PBEsol predicts that the (010) surface plane of PdPtSi (Amm2, #38) (14.9 Å thick film) (remark: doubtful: the cells may differ in a second way, such as a distortion that only some of them made, so their differences needn't come from the stated change) has a work function of 4.82 eV.

HSE06 predicts that the (10-10) surface plane of Sn4InCu2Au (P-3m1, #164) (11.3 Å thick film) has a work function of 4.13 eV.

LDA gives the (100) surface plane of NbTe4 (P4/mcc, #124) (19.5 Å thick film) a work function of 4.91 eV.

PBEsol predicts that the (11-20) surface plane of CuAg2Co (R3m, #160) (4.1 Å thick film) has a work function of 4.43 eV.

r2SCAN+rVV10 gives the (100) surface of Ta5Cr (Cmmm) (9.2 Å film) a work function of 4.88 eV.

r2SCAN+rVV10 gives the (110) surface plane of full-Heusler PbPd2Sc (9.3 Å thick film) a work function of 4.09 eV.

r2SCAN predicts that the (100) surface of SrNiAgGe (P4/nmm) (7.9 Å film) has a work function of 2.89 eV.

r2SCAN predicts that the (10-10) surface plane of Al2Ti (P6_3/mmc, #194) (13.2 Å thick film) has a work function of 4.09 eV.

PBEsol gives the (100) surface plane of Co4ScSb2 (P4_2/mnm, #136) (7.3 Å thick film) a work function of 4.57 eV.

HSE06 predicts that the (101) surface plane of Sn2Rh (I4/mcm, #140) (8.5 Å thick film) has a work function of 4.49 eV.

r2SCAN predicts that the (11-20) surface plane of AgAu2RhSc4 (R-3m, #166) (9.4 Å thick film) has a work function of 3.51 eV.

PBEsol gives the (110) surface of BaPdSn (P213) (10.0 Å film) a work function of 2.79 eV.

PBEsol gives a (100)-oriented film of AlZnCa (approximately 9 Å thick, indexed in the ordered unit cell, with Ga on the outermost Al sites) a work function of 3.67 eV.

HSEsol gives the (10-11) surface of Ta7Cr6 (R-3m) (4.2 Å film) a work function of 3.92 eV.

r2SCAN+SOC gives the (100) surface plane of ordered Zr0.75Ti0.25N (I4/mmm, #139) (6.7 Å thick film) a work function of 2.21 eV.

vdW-DF3-opt2 gives the (10-10) surface plane of Al3Zn2NiY3 (P-62m, #189) (6.0 Å thick film) a work function of 3.27 eV.